Calculated properties

With DFT-HSE06, we obtain for triclinic RbSnCl₂I(110) (P1̄) (d_slab = 13.8 Å) a surface energy σ of 0.06 J/m². With DFT-PBEsol, we obtain for C14 Mg₂Lu(101̄0) (P6₃/mmc) (d_slab = 15.4 Å) a work function Φ of 3.48 eV. Calculations on monoclinic LaIn₂BiSe₄ (P2/m) with CAM-B3LYP (remark: doubtful: differences from other cells or methods may come from unequal k-meshes, smearings or other settings) yield a calculated maximum gap around the Fermi energy of 2.779 eV and a calculated HOMO-LUMO energy gap ΔEHL of 2.779 eV. Calculations on rhombohedral La₄InGa₂(101̄1) (R3̄m) (d_slab = 8.9 Å) with DFT-HSE06 (remark: doubtful: it includes the strain energy of another functional's geometry) yield a surface energy σ of 0.85 J/m². Calculations on monoclinic Zr₄Ni₇PdSb₄ (Pm) (middle dopant pair) with DFT-r2SCAN yield a d_min(Pd–Pd) of 4.220 Å. With v2-sregTM, we obtain for orthorhombic CuSbSe(100) (Pmn2₁) (d_slab = 9.6 Å) a density of electronic states g(E) within roughly 0.2 eV on either side of the Fermi level of 0.371 states/eV per atom. Calculations on trigonal ordered Hg₀.₂₅Zn₀.₇₅S₀.₇₅Se₀.₂₅ (P3m1) with DFT-PBEsol yield a bulk modulus of 69 GPa. With SevenNet-l3i5 (machine-learned potential), we obtain for trigonal TlCdAsBr₆(112̄0) (P312) (d_slab = 10.4 Å) a surface energy σ of 0.05 J/m². Calculations on Fe substituting for Ru (next to 7 Al and 1 Mo) in MoRu6Al5 (Immm) (1 in 12) with DFT-r2SCAN yield a cell parameter a of 4.243 Å, a b of 5.984 Å, a lattice parameter c of 12.66 Å, a mean dopant–neighbour distance over the 8 closest atoms of 2.560 Å and a relative variation of the volume per atom of -0.935 %. Calculations on monoclinic Y₂GaSnGe (Cm) with HSEsol yield a calculated Eg of 0.00 eV. With DFT-r2SCAN, we obtain for tetragonal Sr₂Pd₄As₃ (I4̄m2) a mean atomic volume of 20.8 Å³ per atom. With r2SCAN+SOC, we obtain for trigonal Rh₂Pd(0001) (P3̄m1) (d_slab = 19.8 Å) a work function Φ of 5.29 eV. With DFT-r2SCAN, we obtain for a neutral O monovacancy (site 2 of 2) in monoclinic thallium carbonate (C2/m) (36-site supercell, all Δμ = 0 relative to the elemental phases) a formation energy E_f of 4.23 eV. Calculations on a neutral Al vacancy (next to 6 Al, 2 Pt and 6 Rh) in Rh5PtAl6 (Cmmm) (36-atom cell) with DFT (LDA) yield a density of electronic states g(E) within roughly 0.4 eV on either side of the Fermi level of 0.286 states/eV per atom. With DFT-r2SCAN, we obtain for tetragonal Ti₂RuPtBi₂ (I4̄2d) a direction-averaged hole mass mh (harmonic mean) of 0.479 m_e. Calculations on N at the O position (next to 1 Sc and 2 Ta) in monoclinic scandium tantalate (P2₁/c) (1/24 substitution) with DFT-PBEsol (remark: doubtful) yield a calculated maximum gap around the Fermi energy of 1.903 eV.